Computed values

Compound, Symmetry, System, Functional, Remark, Result
alpha-alumina, R3̄c, "Au incorporated on the Al sublattice, charge -1, spin 1/2, about C1 symmetry, nucleus: O with 3 Al at 1.81 to 1.93 Å and 1 Au at 2.05 Å, 2.05 Å from the atom with the most spin", HSE06, "the sign means little, as η is near 1", ¹⁷O quadrupole coupling constant -2.66 MHz; η 0.96
monoclinic HfO2, P21/c, "N on O's site next to Sc on Hf's site, charge -1, spin 1/2, on the O site with 4 Hf at a mean 2.20 Å, about C1 symmetry, nucleus: O with 2 Hf at 2.04 to 2.10 Å and 1 Sc at 2.07 Å, 2.63 Å from the atom with the most spin, mean of 2 alike", HSE06, "this charge is never the stable one; the sign means little, as η is near 1", ¹⁷O quadrupole coupling constant -0.94 MHz; η 0.98
monoclinic zirconia, -, "Ni incorporated on the Zr sublattice, charge +2, spin 1, about C1 symmetry, nucleus: O with 3 Zr at 2.03 to 2.21 Å, 2.79 Å from the atom with the most spin", r2SCAN on HSE06 geometries, "a lower, rearranged state exists; the sign means little, as η is near 1", ¹⁷O quadrupole coupling constant -1.33 MHz
beta-gallium oxide, -, "Ir incorporated on the Ga sublattice, charge +2, spin 1, on the Ga site with 6 O at a mean 2.00 Å, about Cs symmetry, nucleus: O with 1 Ir at 1.93 Å and 3 Ga at 1.94 to 2.22 Å, 1.93 Å from the atom with the most spin", r2SCAN on HSE06 geometries, -, ¹⁷O quadrupole coupling constant -3.80 MHz; spin density integrated over the atom's Voronoi cell 0.112 electrons
zirconium silicate, I4₁/amd, "complex of a vacancy on the O sublattice and a vacancy on the O sublattice, charge +1, spin 1/2, about C2v symmetry, nucleus: O with 1 Si at 1.63 Å and 2 Zr at 2.16 to 2.24 Å, 3.52 Å from the atom with the most spin, mean of 4 alike", r2SCAN on HSE06 geometries, -, ¹⁷O quadrupole coupling constant -2.31 MHz; spin density integrated over the atom's Voronoi cell 0.018 electrons